Computed values

La2Pt3Ga (No. 69) was studied in r²SCAN, where its volume equals 23 Å³/atom.

Within r2SCAN+rVV10, C9H17B9FeO2 (P-1) is found to have a volume of 9 Å³/atom.